{"compound": "Sn₂HgS₃", "space_group": "No. 139", "system": "(1 0 0) surface plane, d_slab = 7.9 Å", "method": "HSE", "remark": "doubtful: it includes the strain energy of another functional's geometry", "E_surf [J m⁻²]": -0.06}
{"compound": "Ta₄Pd", "space_group": "No. 69", "system": "(0 1 0) surface plane, d_slab = 9.0 Å", "method": "HISS", "remark": "doubtful: it includes the strain energy of another functional's geometry", "E_surf [J m⁻²]": 2.59}
{"compound": "BeAg₂SnS₄", "space_group": "No. 82", "system": "(1 0 0) surface plane, d_slab = 14.1 Å", "method": "MS0", "remark": "doubtful: it includes the strain energy of another functional's geometry", "E_surf [J m⁻²]": 0.68}
{"compound": "Cs₂CuBrCl₆", "space_group": "No. 139", "system": "(1 0 0) surface plane, d_slab = 11.2 Å", "method": "PET-OMAD-S (machine-learned potential)", "E_surf [J m⁻²]": 0.09}
{"compound": "ScMnSi", "space_group": "P4/nmm", "system": "(100) surface, 9.4 Å film", "method": "SevenNet-l3i5 (machine-learned potential)", "E_surf [J m⁻²]": 1.90}
{"compound": "CsRhSe₂", "space_group": "No. 160", "system": "(11-20) surface plane, d_slab = 5.8 Å", "method": "MACE-MPA-0 (machine-learned potential)", "E_surf [J m⁻²]": 0.39}
{"compound": "β-TaNO", "space_group": "No. 14", "system": "(1 1 0) surface plane, d_slab = 7.0 Å", "method": "DFT-LDA", "remark": "doubtful: it includes the strain energy of another functional's geometry", "E_surf [J m⁻²]": 2.14}
{"compound": "Mn2As2O7", "space_group": "C2/m", "system": "(110) surface, 15.7 Å film", "method": "r²SCAN", "remark": "not the ground state", "E_surf [J m⁻²]": 0.50}
{"compound": "Cs₃IrH₆", "space_group": "No. 225", "system": "(1 1 0) surface plane, d_slab = 9.5 Å", "method": "TM", "remark": "doubtful: it includes the strain energy of another functional's geometry", "E_surf [J m⁻²]": 0.39}
{"compound": "Y3Au5", "space_group": "P-62m", "system": "(10-10) surface, 6.3 Å film", "method": "N12", "remark": "doubtful: it includes the strain energy of another functional's geometry", "E_surf [J m⁻²]": 1.23}
{"compound": "TlO₄Br", "space_group": "No. 62", "system": "(0 0 1) surface plane, d_slab = 7.6 Å", "method": "PET-MAD-S 1.6 (machine-learned potential)", "E_surf [J m⁻²]": 0.14}
{"compound": "TiTa₆Nb₂", "space_group": "No. 164", "system": "(11-20) surface plane, d_slab = 4.6 Å", "method": "HSEsol", "remark": "doubtful: it includes the strain energy of another functional's geometry", "E_surf [J m⁻²]": 2.64}
{"compound": "Ru₂PtGa₃", "space_group": "No. 65", "system": "(1 0 0) surface plane, d_slab = 8.4 Å", "method": "WC", "remark": "doubtful: it includes the strain energy of another functional's geometry", "E_surf [J m⁻²]": 1.86}
{"compound": "Sc₂S", "space_group": "No. 194", "system": "(10-10) surface plane, d_slab = 14.8 Å", "method": "HSEsol", "remark": "doubtful: it includes the strain energy of another functional's geometry", "E_surf [J m⁻²]": 1.35}
{"compound": "Ca₃AgIn₂", "space_group": "No. 123", "system": "(1 1 0) surface plane, d_slab = 5.2 Å", "method": "rev-vdW-DF2", "remark": "doubtful: it includes the strain energy of another functional's geometry", "E_surf [J m⁻²]": 0.72}
{"compound": "GaAl2PAs2", "space_group": "Immm", "system": "(001) surface, 22.7 Å film", "method": "r²SCAN", "E_surf [J m⁻²]": 0.70}
{"compound": "Sc₂Cu₂Bi", "space_group": "No. 127", "system": "(1 0 1) surface plane, d_slab = 5.0 Å", "method": "GGA-PBEsol", "E_surf [J m⁻²]": 1.37}
{"compound": "Ag₇Cu₃", "space_group": "No. 123", "system": "(1 0 1) surface plane, d_slab = 8.5 Å", "method": "HISS", "remark": "doubtful: it includes the strain energy of another functional's geometry", "E_surf [J m⁻²]": 1.10}
{"compound": "Sc4FeAl3", "space_group": "P4/mmm", "system": "(110) surface, 9.1 Å film", "method": "SCAN+rVV10", "remark": "doubtful: it includes the strain energy of another functional's geometry", "E_surf [J m⁻²]": 1.64}
{"compound": "TaNb2O6", "space_group": "P42/mnm", "system": "(001) surface, 17.5 Å film", "method": "GGA-PBEsol", "E_surf [J m⁻²]": 1.26}
{"compound": "Y₂ZnGa₃", "space_group": "No. 156", "system": "(11-20) surface plane, d_slab = 8.7 Å", "method": "BEEF-vdW", "remark": "doubtful: it includes the strain energy of another functional's geometry", "E_surf [J m⁻²]": 1.14}
{"compound": "Pd₂Au₂AgCu₂", "space_group": "No. 12", "system": "(0 0 1) surface plane, d_slab = 5.9 Å", "method": "PET-OMat-S (machine-learned potential)", "E_surf [J m⁻²]": 1.24}
{"compound": "Ti₄FeZn", "space_group": "No. 123", "system": "(1 1 0) surface plane, d_slab = 10.4 Å", "method": "HSE", "remark": "doubtful: it includes the strain energy of another functional's geometry", "E_surf [J m⁻²]": 2.34}
{"compound": "TiNbO₄", "space_group": "No. 51", "system": "(1 0 0) surface plane, d_slab = 3.9 Å", "method": "N12", "remark": "doubtful: it includes the strain energy of another functional's geometry", "E_surf [J m⁻²]": 0.38}